Relaxed structures from a DFT study of a Ge vacancy near the interface of SiO2 on Si0.5Ge0.5(001) strained to Si

They can include metastable forms and reference structures, such as a clean host or a free molecule. Learned potentials proposed many of the starting structures, and made any amorphous part.

A periodic cell (Ge43H6O69Si89), relaxed in r2SCAN:
207
Lattice="10.8886 0 0 0 10.8886 0 0.5626 0.159 30.5215" pbc="T T T"
O 2.852 8.148 0.138
O 8.364 2.659 0.256
Si 4.383 4.135 0.628
Si 1.679 7.073 0.588
Si 3.924 9.309 0.628
Si 1.304 1.227 0.709
Si 9.124 9.091 0.742
Si 7.267 1.534 0.764
Si 9.434 3.773 0.843
Si 7.488 7.334 0.76
Si 2.788 5.38 1.866
Ge 5.608 8.214 1.943
Ge 5.703 2.787 2.05
Si 8.297 5.482 2.002
Ge 0.123 8.218 1.962
Si 2.799 10.865 2.006
Si 8.262 10.809 2.112
Ge 0.094 2.622 2.177
Ge 4.194 6.745 3.304
Ge 4.206 1.374 3.368
Si 1.526 4.068 3.395
Ge 9.702 6.778 3.43
Si 1.477 9.537 3.429
Si 7.004 4.143 3.477
Si 6.867 9.541 3.482
Ge 9.605 1.25 3.554
Si 2.863 8.153 4.738
Si 2.872 2.75 4.8
Ge 0.166 5.381 4.849
Ge 5.541 5.419 4.838
Si 8.296 8.182 4.794
Si 8.308 2.746 4.858
Ge 0.128 10.792 4.924
Ge 5.522 10.879 4.878
Ge 1.523 1.362 6.227
Si 4.179 4.071 6.249
Ge 1.556 6.803 6.22
Ge 6.965 6.816 6.219
Si 4.141 9.48 6.214
Ge 6.954 1.375 6.257
Si 9.66 4.052 6.252
Si 9.607 9.467 6.277
Si 8.311 5.412 7.604
Ge 5.564 8.191 7.642
Si 2.809 10.811 7.611
Ge 11.027 2.725 7.679
Ge 5.573 2.756 7.664
Si 2.848 5.412 7.66
Ge 11.028 8.15 7.66
Si 8.288 10.842 7.657
Ge 4.153 1.304 8.976
Si 7.003 4.1 9.024
Ge 9.622 1.324 9.091
Si 1.521 4.07 9.069
Ge 9.648 6.749 9.058
Ge 4.187 6.792 9.081
Si 1.5 9.501 9.072
Si 6.949 9.517 9.058
Si 2.894 2.713 10.417
Si 8.284 8.14 10.43
Ge 5.558 10.891 10.428
Si 8.258 2.741 10.473
Ge 5.606 5.374 10.466
Ge 11.008 5.351 10.507
Si 2.855 8.194 10.501
Ge 11.028 10.833 10.512
Si 4.435 3.8 11.812
Si 9.532 9.524 11.829
Ge 1.586 1.365 11.874
Ge 6.616 1.651 11.858
Si 9.601 4.029 11.928
Ge 1.595 6.691 11.881
Ge 6.985 6.762 11.902
Si 4.189 9.595 11.875
Si 8.064 10.948 13.148
Ge 10.951 8.11 13.235
Ge 5.583 8.234 13.218
Ge 11.06 2.71 13.286
Si 3.078 5.22 13.264
Si 3.017 0.143 13.353
Si 8.166 5.25 13.362
Ge 9.565 1.232 14.504
Si 1.524 9.502 14.529
Ge 4.295 6.796 14.634
Si 1.614 4.043 14.675
Si 6.908 9.566 14.671
Ge 9.566 6.715 14.754
Ge 4.502 1.717 14.894
Si 6.755 3.902 14.868
Si 10.943 10.717 15.85
Si 2.814 8.161 15.936
Si 8.369 2.629 16.009
Ge 11.143 5.397 16.079
Si 8.272 8.253 16.081
Ge 5.823 5.7 16.189
Ge 5.67 10.931 16.207
Si 3.046 3.059 16.292
O 1.054 0.938 16.528
Si 10.083 3.63 17.249
Si 3.974 9.632 17.311
Si 4.217 4.665 17.448
Si 1.824 6.614 17.407
Si 9.466 9.749 17.39
Si 7.363 1.148 17.491
Si 0.8 2.008 17.717
O 2.306 2.632 17.752
Ge 6.963 7.212 17.799
O 3.049 5.694 17.99
H 3.022 10.547 18.003
O 8.458 10.915 17.983
H 9.655 4.044 18.596
O 5.004 3.991 18.71
O 1.11 7.247 18.721
O 9.995 8.958 18.725
O 6.821 2.018 18.765
Si 5.334 8.59 18.874
O 11.211 1.179 19.026
Si 6.332 3.416 19.424
O 7.551 4.496 19.442
O 9.616 6.409 19.494
Si 10.643 7.674 19.474
Si 8.028 6.044 19.678
O 5.916 9.885 19.723
O 4.73 7.568 20.019
Si 10.94 1.234 20.617
O 5.886 3.108 20.932
O 9.352 1.19 20.996
O 11.052 8.138 20.969
O 0.701 2.61 21.13
Si 5.644 10.423 21.233
O 4.65 0.802 21.318
O 7.77 6.343 21.268
O 0.719 10.781 21.253
O 3.281 2.998 21.518
Si 4.56 7.683 21.632
Si 4.729 2.357 21.766
O 7.053 10.901 21.834
O 1.595 4.981 21.888
Si 10.948 9.451 21.91
Si 1.792 3.362 22.046
O 3.036 7.287 21.999
Si 8.605 0.272 22.117
O 4.951 9.203 22.056
O 9.369 9.734 22.162
O 5.514 6.664 22.437
Si 7.011 6.119 22.689
Si 2.329 6.084 22.818
O 6.992 4.561 23.155
O 5.206 2.537 23.306
O 0.798 9.179 23.313
O 8.727 0.998 23.549
O 1.511 2.833 23.545
O 3.472 5.256 23.615
O 1.335 6.693 23.93
O 7.666 6.98 23.895
Si 6.208 3.516 24.126
H 1.962 3.237 24.294
Si 0.656 8.056 24.465
O 10.003 7.739 24.735
Si 8.09 1.22 25.009
O 7.209 2.579 24.981
O 5.342 4.39 25.18
Si 3.913 5.13 25.154
Si 8.572 7.222 25.214
O 7.191 10.808 25.421
O 2.745 4.208 25.811
O 4.023 6.588 25.83
O 1.332 8.579 25.819
O 9.325 1.434 26.03
O 8.723 5.817 26.024
O 7.964 8.373 26.188
O 5.441 8.832 26.204
H 2.788 10.589 26.327
Si 6.884 9.56 26.42
O 0.767 2.676 26.66
Si 4.543 7.672 26.916
Si 2.13 9.43 26.939
Si 10.163 2.232 27.15
Si 2.041 3.56 27.113
O 9.37 3.613 27.492
Si 8.976 5.191 27.497
O 3.258 8.42 27.562
O 3.132 2.618 27.837
O 5.295 4.161 27.921
O 6.916 10.177 27.925
O 5.413 6.843 28.015
O 1.629 4.77 28.091
O 1.093 9.957 28.067
O 5.39 1.456 28.25
O 10.192 6.036 28.193
O 7.609 5.358 28.339
O 10.354 1.189 28.383
Si 4.58 2.827 28.52
Si 6.024 5.457 28.597
Si 6.16 0.234 28.998
Si 0.586 5.532 29.057
Si 11.014 10.762 29.082
O 9.9 9.741 29.685
O 1.407 6.724 29.778
O 5.097 10.214 29.821
H 7.749 7.261 29.852
O 7.246 0.917 29.973
O 4.43 3.126 30.107
O 10.907 4.471 30.126
H 2.438 2.276 30.222
O 5.747 5.387 30.201
O 0.938 0.32 30.403

A periodic cell (Ge43H6O69Si89, charge +1, net moment 1 μB), relaxed in r2SCAN:
207
Lattice="10.8886 0 0 0 10.8886 0 0.5626 0.159 30.5215" pbc="T T T"
O 2.856 8.145 0.139
O 8.369 2.657 0.259
Si 4.388 4.136 0.625
Si 1.682 7.071 0.582
Si 3.929 9.307 0.62
Si 1.308 1.223 0.704
Si 9.127 9.092 0.736
Si 7.271 1.533 0.762
Si 9.442 3.773 0.833
Si 7.493 7.333 0.755
Si 2.791 5.381 1.866
Ge 5.613 8.212 1.937
Ge 5.706 2.785 2.049
Si 8.304 5.481 1.996
Ge 0.126 8.217 1.958
Si 2.802 10.86 2.001
Si 8.267 10.806 2.112
Ge 0.102 2.624 2.17
Ge 4.2 6.744 3.299
Ge 4.207 1.367 3.361
Si 1.53 4.066 3.393
Ge 9.708 6.775 3.426
Si 1.482 9.532 3.425
Ge 9.612 1.252 3.546
Si 7.012 4.143 3.47
Si 6.871 9.536 3.478
Si 2.869 8.15 4.737
Si 2.874 2.743 4.795
Ge 0.167 5.376 4.849
Ge 5.548 5.417 4.831
Si 8.298 8.177 4.791
Si 8.315 2.746 4.853
Ge 0.132 10.791 4.918
Ge 5.522 10.872 4.872
Ge 1.524 1.356 6.225
Ge 6.954 1.375 6.241
Si 4.19 4.061 6.234
Ge 1.564 6.793 6.215
Ge 6.971 6.806 6.218
Si 4.146 9.473 6.216
Si 9.663 4.049 6.256
Si 9.607 9.467 6.268
Si 2.861 5.391 7.648
Si 8.309 5.402 7.614
Ge 0.143 8.148 7.642
Ge 5.568 8.178 7.644
Si 2.817 10.812 7.612
Si 8.28 10.847 7.643
Ge 11.028 2.718 7.683
Ge 5.579 2.751 7.659
Ge 4.164 1.307 8.98
Si 7 4.081 9.039
Ge 9.655 6.751 9.043
Si 6.948 9.523 9.046
Ge 9.605 1.323 9.087
Si 1.541 4.055 9.062
Ge 4.2 6.758 9.077
Si 1.503 9.494 9.053
Si 2.909 2.703 10.435
Si 8.29 8.155 10.405
Ge 5.558 10.895 10.44
Si 8.253 2.739 10.504
Ge 5.616 5.347 10.499
Ge 11.032 5.353 10.475
Si 2.853 8.165 10.467
Ge 11.012 10.82 10.48
Ge 1.547 1.353 11.841
Si 4.191 9.54 11.834
Si 9.547 9.512 11.818
Ge 6.66 1.58 11.914
Si 4.383 3.829 11.874
Si 9.644 4.044 11.899
Ge 1.594 6.694 11.866
Ge 7.006 6.786 11.873
Ge 10.953 8.097 13.207
Ge 5.593 8.226 13.203
Si 8.113 10.922 13.16
Ge 11.071 2.719 13.271
Si 3.053 5.261 13.278
Si 8.318 5.384 13.307
Si 2.864 10.863 13.27
Ge 9.584 1.259 14.502
Ge 4.308 6.811 14.631
Si 1.458 9.429 14.553
Si 6.94 9.531 14.65
Si 1.607 4.057 14.661
Ge 9.638 6.764 14.774
Ge 4.062 1.247 14.944
Si 7.051 4.192 14.866
Si 10.944 10.738 15.848
Si 2.826 8.156 15.939
Si 8.423 2.687 16.003
Ge 11.163 5.399 16.093
Si 8.292 8.252 16.09
Si 3.037 3.038 16.25
Ge 5.861 5.761 16.189
Ge 5.716 10.917 16.161
O 1.092 0.926 16.529
Si 10.136 3.631 17.283
Si 3.982 9.64 17.293
Si 4.274 4.627 17.4
Si 1.857 6.595 17.408
Si 9.473 9.767 17.384
Si 7.378 1.205 17.462
Si 0.837 1.997 17.728
O 2.342 2.634 17.729
Ge 6.984 7.244 17.828
O 3.083 5.638 17.929
O 8.443 10.937 17.934
H 3.05 10.579 17.976
H 9.702 4.03 18.633
O 5.039 3.973 18.674
O 1.146 7.236 18.719
O 10.033 8.974 18.701
O 6.849 2.03 18.758
Si 5.357 8.627 18.88
O 0.36 1.163 19.027
Si 6.362 3.428 19.423
O 7.576 4.513 19.419
O 9.638 6.431 19.471
Si 10.677 7.689 19.465
Si 8.059 6.055 19.689
O 5.917 9.934 19.708
O 4.723 7.608 20.002
Si 10.972 1.244 20.624
O 5.909 3.131 20.924
O 9.383 1.205 20.992
O 11.081 8.16 20.953
O 0.735 2.63 21.103
Si 5.66 10.455 21.233
O 4.666 0.831 21.314
O 7.81 6.34 21.274
O 0.75 10.795 21.266
O 3.307 3.033 21.499
Si 4.573 7.706 21.626
Si 4.747 2.385 21.765
O 7.078 10.925 21.813
O 1.616 5.003 21.884
Si 10.97 9.463 21.912
Si 1.816 3.384 22.035
O 3.055 7.306 21.999
O 4.975 9.225 22.044
Si 8.629 0.286 22.113
O 9.387 9.745 22.143
O 5.542 6.681 22.401
Si 7.03 6.131 22.691
Si 2.352 6.1 22.823
O 7.003 4.576 23.157
O 5.222 2.558 23.302
O 0.808 9.18 23.315
O 8.745 1.002 23.547
O 1.532 2.838 23.525
O 3.498 5.272 23.612
O 1.357 6.703 23.935
O 7.675 6.999 23.894
Si 6.224 3.528 24.133
H 1.971 3.239 24.283
Si 0.669 8.06 24.472
O 10.017 7.734 24.735
Si 8.102 1.223 25.007
O 7.225 2.585 24.976
O 5.356 4.397 25.186
Si 3.925 5.136 25.157
Si 8.582 7.229 25.217
O 7.199 10.812 25.414
O 2.754 4.208 25.8
O 4.029 6.59 25.839
O 1.341 8.59 25.824
O 9.336 1.433 26.029
O 8.721 5.82 26.023
O 7.979 8.383 26.189
O 5.452 8.832 26.201
H 2.796 10.602 26.335
Si 6.893 9.566 26.416
O 0.773 2.681 26.656
Si 4.553 7.678 26.92
Si 2.141 9.44 26.944
Si 10.17 2.236 27.148
Si 2.047 3.565 27.105
O 9.374 3.614 27.489
Si 8.978 5.192 27.495
O 3.27 8.43 27.566
O 3.136 2.623 27.836
O 5.298 4.168 27.925
O 6.922 10.184 27.921
O 5.421 6.851 28.023
O 1.637 4.777 28.082
O 1.103 9.961 28.076
O 10.194 6.038 28.191
O 5.394 1.461 28.253
O 7.615 5.36 28.343
O 10.361 1.195 28.385
Si 4.583 2.832 28.518
Si 6.029 5.462 28.598
Si 6.164 0.237 28.993
Si 0.59 5.532 29.047
Si 11.017 10.765 29.081
O 9.901 9.742 29.683
O 1.409 6.722 29.779
H 7.755 7.257 29.848
O 5.102 10.214 29.818
O 7.249 0.914 29.977
O 4.43 3.128 30.108
O 10.915 4.468 30.119
H 2.445 2.266 30.213
O 5.755 5.389 30.206
O 0.93 0.317 30.413

A periodic cell (Ge43H6O69Si89, charge +2), relaxed in r2SCAN:
207
Lattice="10.8886 0 0 0 10.8886 0 0.5626 0.159 30.5215" pbc="T T T"
O 2.851 8.159 0.137
O 8.37 2.665 0.253
Si 4.387 4.14 0.586
Si 1.68 7.077 0.552
Si 3.932 9.317 0.596
Si 1.304 1.216 0.666
Si 7.274 1.533 0.73
Si 7.485 7.328 0.727
Si 9.12 9.093 0.701
Si 9.449 3.778 0.812
Si 2.801 5.389 1.855
Ge 0.118 8.222 1.942
Ge 5.614 8.213 1.926
Ge 5.699 2.785 2.026
Si 8.303 5.487 1.988
Si 2.804 10.872 1.989
Si 8.276 10.81 2.101
Ge 0.117 2.623 2.152
Ge 4.212 1.377 3.342
Ge 4.202 6.753 3.279
Si 1.535 4.073 3.368
Si 7.006 4.139 3.439
Ge 9.707 6.782 3.41
Si 1.482 9.538 3.393
Ge 9.621 1.26 3.52
Si 6.875 9.54 3.457
Si 2.868 8.156 4.738
Si 2.878 2.752 4.791
Ge 0.177 5.386 4.838
Ge 5.553 5.428 4.827
Si 8.302 8.185 4.793
Si 8.312 2.751 4.851
Ge 0.135 10.792 4.914
Ge 5.53 10.884 4.863
Ge 1.53 1.361 6.205
Ge 6.964 1.37 6.237
Si 4.189 4.077 6.224
Si 9.671 4.057 6.23
Ge 1.563 6.8 6.209
Ge 6.971 6.814 6.205
Si 4.155 9.486 6.194
Si 9.613 9.472 6.265
Si 8.326 5.416 7.611
Ge 5.566 8.19 7.649
Si 2.819 10.813 7.614
Ge 0.145 2.724 7.677
Ge 5.581 2.758 7.65
Si 2.862 5.412 7.66
Ge 0.149 8.152 7.659
Si 8.296 10.848 7.658
Ge 4.161 1.312 8.958
Si 7.009 4.1 9.006
Ge 9.627 1.334 9.088
Si 1.536 4.066 9.059
Ge 4.198 6.79 9.08
Ge 9.658 6.757 9.059
Si 1.512 9.5 9.066
Si 6.955 9.52 9.052
Si 2.908 2.711 10.422
Si 8.291 8.15 10.442
Ge 5.554 10.897 10.426
Si 8.261 2.751 10.478
Ge 5.627 5.373 10.472
Ge 11.025 5.357 10.511
Si 2.861 8.19 10.512
Ge 11.035 10.834 10.517
Si 4.473 3.778 11.818
Si 9.536 9.534 11.845
Ge 1.602 1.357 11.866
Ge 6.603 1.67 11.857
Si 9.612 4.036 11.916
Ge 1.614 6.683 11.899
Ge 7 6.762 11.901
Si 4.194 9.599 11.866
Si 8.064 0.074 13.161
Ge 10.963 8.109 13.245
Ge 5.591 8.239 13.243
Ge 11.072 2.708 13.307
Si 3.107 5.208 13.275
Si 3.034 0.149 13.386
Si 8.181 5.251 13.393
Ge 9.568 1.242 14.515
Si 1.536 9.499 14.537
Ge 4.308 6.79 14.646
Si 1.637 4.04 14.683
Si 6.925 9.572 14.684
Ge 9.587 6.716 14.77
Ge 4.526 1.709 14.914
Si 6.768 3.908 14.888
Si 2.824 8.157 15.949
Si 10.957 10.721 15.862
Si 8.383 2.633 16.038
Ge 11.162 5.391 16.097
Si 8.289 8.256 16.096
Ge 5.844 5.712 16.209
Ge 5.685 10.924 16.233
Si 3.065 3.06 16.312
O 1.067 0.957 16.509
Si 10.102 3.631 17.273
Si 3.98 9.63 17.322
Si 1.84 6.613 17.429
Si 9.485 9.752 17.412
Si 7.375 1.147 17.518
Si 4.241 4.665 17.473
Si 0.817 2 17.73
O 2.324 2.627 17.758
Ge 6.985 7.219 17.818
O 3.068 5.691 17.997
H 3.026 10.553 17.996
O 8.471 10.913 17.991
H 9.681 4.054 18.617
O 5.028 3.988 18.722
O 1.126 7.248 18.733
O 10.019 8.955 18.73
O 6.834 2.018 18.781
Si 5.347 8.598 18.891
O 11.221 1.148 19.012
Si 6.354 3.416 19.449
O 7.573 4.496 19.434
O 9.633 6.412 19.493
Si 10.663 7.675 19.497
Si 8.052 6.037 19.696
O 5.919 9.903 19.716
O 4.749 7.567 20.018
Si 10.963 1.231 20.614
O 9.377 1.194 20.99
O 5.91 3.115 20.952
O 11.068 8.145 20.984
O 0.734 2.618 21.078
Si 5.66 10.433 21.239
O 4.67 0.812 21.324
O 7.782 6.342 21.272
O 0.747 10.785 21.255
O 3.303 3.012 21.512
Si 4.572 7.686 21.638
Si 4.743 2.365 21.781
O 7.079 10.901 21.818
O 1.609 4.991 21.863
Si 10.973 9.462 21.926
Si 1.806 3.371 22.021
O 3.047 7.296 21.99
Si 8.626 0.283 22.118
O 4.971 9.206 22.051
O 9.395 9.749 22.176
O 5.526 6.663 22.434
Si 7.021 6.12 22.695
Si 2.338 6.088 22.804
O 7.008 4.564 23.162
O 5.216 2.543 23.32
O 0.825 9.185 23.325
O 8.73 1.025 23.541
O 1.499 2.835 23.511
O 3.483 5.259 23.597
O 1.345 6.69 23.92
O 7.677 6.993 23.889
Si 6.22 3.524 24.136
H 1.954 3.224 24.265
Si 0.673 8.051 24.464
O 10.019 7.74 24.732
Si 8.093 1.227 25.002
O 7.215 2.588 25
Si 3.919 5.137 25.137
O 5.353 4.408 25.181
Si 8.587 7.228 25.204
O 7.195 10.809 25.402
O 2.753 4.205 25.789
O 4.013 6.591 25.826
O 1.346 8.561 25.828
O 9.324 1.422 26.036
O 8.729 5.817 26.012
O 7.979 8.374 26.185
O 5.451 8.83 26.18
H 2.788 10.596 26.313
Si 6.893 9.558 26.393
O 0.771 2.672 26.639
Si 4.551 7.677 26.897
Si 2.145 9.43 26.927
Si 10.17 2.233 27.134
Si 2.046 3.557 27.081
O 9.385 3.614 27.492
Si 8.981 5.19 27.478
O 3.281 8.436 27.565
O 3.132 2.614 27.82
O 5.298 4.165 27.911
O 6.922 10.174 27.905
O 5.423 6.851 28.003
O 1.637 4.763 28.072
O 1.115 9.956 28.072
O 5.4 1.466 28.244
O 10.191 6.04 28.188
O 7.619 5.355 28.334
O 10.372 1.202 28.385
Si 4.578 2.832 28.493
Si 6.032 5.463 28.568
Si 6.171 0.235 28.964
Si 0.595 5.532 29.022
Si 11.019 10.762 29.058
O 9.895 9.739 29.658
O 1.419 6.724 29.755
H 7.748 7.246 29.823
O 5.109 10.223 29.807
O 7.259 0.907 29.956
O 4.413 3.132 30.089
O 10.93 4.482 30.118
H 2.429 2.247 30.16
O 5.757 5.393 30.184
O 0.913 0.297 30.417

A periodic cell (Ge43H6O69Si89, charge +3, net moment 1 μB), relaxed in r2SCAN:
207
Lattice="10.8886 0 0 0 10.8886 0 0.5626 0.159 30.5215" pbc="T T T"
O 2.848 8.159 0.142
O 8.372 2.664 0.259
Si 1.679 7.073 0.542
Si 4.389 4.135 0.58
Si 3.932 9.317 0.587
Si 1.302 1.208 0.653
Si 7.278 1.528 0.722
Si 7.482 7.322 0.716
Si 9.117 9.088 0.69
Si 9.455 3.777 0.803
Si 2.805 5.387 1.86
Ge 0.114 8.219 1.944
Ge 5.616 8.21 1.922
Ge 5.699 2.778 2.03
Si 8.305 5.486 1.985
Si 2.804 10.871 1.986
Ge 0.127 2.622 2.147
Si 8.283 10.806 2.105
Ge 4.211 1.37 3.34
Ge 4.204 6.755 3.275
Si 1.536 4.071 3.367
Si 7.011 4.138 3.431
Ge 9.707 6.779 3.411
Si 1.484 9.533 3.386
Ge 9.63 1.264 3.512
Si 6.875 9.537 3.453
Si 2.87 8.153 4.744
Si 2.879 2.747 4.793
Ge 0.177 5.381 4.841
Ge 5.561 5.43 4.826
Si 8.3 8.183 4.794
Si 8.319 2.752 4.854
Ge 0.138 10.791 4.915
Ge 5.528 10.879 4.863
Ge 1.533 1.356 6.207
Ge 6.961 1.373 6.225
Si 4.199 4.071 6.213
Si 9.678 4.054 6.239
Ge 1.569 6.791 6.209
Ge 6.973 6.816 6.211
Si 4.155 9.483 6.201
Si 9.61 9.475 6.26
Si 8.327 5.415 7.613
Ge 0.152 8.153 7.643
Si 2.823 10.813 7.623
Si 8.286 10.857 7.649
Ge 0.154 2.717 7.688
Ge 5.586 2.756 7.651
Si 2.877 5.399 7.652
Ge 5.565 8.188 7.657
Ge 4.167 1.317 8.967
Si 7.012 4.096 9.011
Ge 9.664 6.763 9.044
Si 6.943 9.545 9.049
Ge 9.614 1.332 9.084
Si 1.572 4.049 9.062
Ge 4.204 6.769 9.085
Si 1.506 9.494 9.061
Si 8.296 8.175 10.403
Si 2.929 2.693 10.456
Si 8.256 2.751 10.482
Ge 5.622 5.345 10.487
Ge 11.057 5.362 10.464
Si 2.854 8.172 10.49
Ge 11.015 10.826 10.499
Ge 5.543 10.909 10.451
Ge 6.981 6.824 11.848
Si 9.521 9.537 11.838
Ge 1.571 1.336 11.852
Ge 6.626 1.665 11.892
Si 4.478 3.77 11.885
Si 9.675 4.031 11.863
Ge 1.615 6.673 11.889
Si 4.169 9.571 11.852
Si 8.063 0.072 13.172
Si 8.333 5.404 13.229
Ge 10.944 8.092 13.209
Ge 5.585 8.252 13.22
Ge 11.086 2.716 13.28
Si 3.092 5.213 13.287
Si 2.881 10.892 13.344
Ge 9.586 1.256 14.489
Ge 4.296 6.815 14.62
Si 1.455 9.424 14.557
Si 1.629 4.035 14.681
Si 6.909 9.569 14.68
Ge 4.193 1.422 14.824
Ge 9.628 6.762 14.822
Si 7.316 4.402 15.022
Si 10.927 10.723 15.856
Si 8.438 2.642 16.036
Si 2.816 8.147 15.951
Ge 11.169 5.373 16.106
Si 8.257 8.256 16.1
Ge 5.83 5.782 16.203
Ge 5.625 10.915 16.186
Si 3.042 2.972 16.268
O 1.05 0.935 16.521
Si 10.144 3.622 17.317
Si 3.961 9.616 17.334
Si 4.25 4.584 17.411
Si 1.855 6.589 17.419
Si 9.458 9.762 17.402
Si 7.314 1.167 17.479
Si 0.832 1.968 17.757
O 2.334 2.603 17.753
O 3.092 5.638 17.916
Ge 6.975 7.255 17.859
O 8.421 10.931 17.927
H 2.999 10.549 17.982
H 9.672 4.042 18.644
O 5.043 3.971 18.677
O 1.135 7.225 18.72
O 10.02 8.959 18.704
O 6.835 2.024 18.765
Si 5.307 8.604 18.92
O 11.226 1.113 19.028
Si 6.356 3.42 19.442
O 7.57 4.506 19.415
O 9.631 6.424 19.477
Si 10.672 7.681 19.481
Si 8.058 6.04 19.708
O 5.896 9.91 19.721
O 4.727 7.562 20.039
Si 10.968 1.224 20.634
O 5.902 3.125 20.938
O 9.379 1.185 20.995
O 11.082 8.157 20.959
O 0.736 2.622 21.065
O 4.671 0.819 21.329
O 7.788 6.337 21.277
Si 5.655 10.436 21.253
O 0.756 10.787 21.283
O 3.303 3.02 21.501
Si 4.565 7.686 21.663
Si 4.74 2.373 21.781
O 7.083 10.893 21.815
O 1.606 4.991 21.872
Si 10.979 9.454 21.932
Si 1.806 3.371 22.019
O 3.041 7.297 22.018
Si 8.629 0.27 22.123
O 4.967 9.208 22.062
O 9.399 9.735 22.171
O 5.531 6.664 22.442
Si 7.024 6.118 22.706
Si 2.337 6.079 22.823
O 7.015 4.562 23.163
O 5.219 2.552 23.315
O 0.829 9.159 23.325
O 8.737 1.009 23.546
O 1.502 2.819 23.503
O 3.49 5.248 23.601
O 1.347 6.671 23.945
O 7.684 6.994 23.892
Si 6.227 3.522 24.139
H 1.956 3.199 24.262
Si 0.676 8.039 24.478
O 10.023 7.735 24.749
Si 8.094 1.217 25.005
O 7.22 2.58 24.996
Si 3.925 5.127 25.142
O 5.363 4.406 25.187
Si 8.588 7.222 25.212
O 7.193 10.801 25.402
O 2.763 4.186 25.788
O 4.013 6.579 25.835
O 1.351 8.563 25.834
O 9.321 1.411 26.043
O 8.723 5.808 26.014
O 7.977 8.366 26.194
O 5.45 8.823 26.179
H 2.797 10.596 26.32
Si 6.891 9.55 26.391
O 0.772 2.662 26.635
Si 4.551 7.671 26.899
Si 2.154 9.429 26.931
Si 10.171 2.227 27.133
Si 2.046 3.546 27.077
O 9.389 3.608 27.497
Si 8.979 5.181 27.479
O 3.285 8.432 27.572
O 3.127 2.605 27.828
O 5.29 4.164 27.916
O 6.921 10.167 27.905
O 5.427 6.85 28.009
O 1.636 4.758 28.062
O 1.126 9.954 28.082
O 5.405 1.467 28.246
O 10.187 6.036 28.19
O 7.619 5.343 28.34
O 10.376 1.2 28.391
Si 4.575 2.828 28.493
Si 6.033 5.459 28.566
Si 6.172 0.232 28.957
Si 0.596 5.527 29.01
Si 11.02 10.757 29.055
O 1.422 6.718 29.749
O 9.892 9.732 29.651
H 7.745 7.237 29.814
O 5.107 10.224 29.805
O 7.262 0.897 29.958
H 2.422 2.232 30.139
O 4.41 3.125 30.093
O 10.939 4.48 30.117
O 5.76 5.389 30.187
O 0.9 0.285 30.43
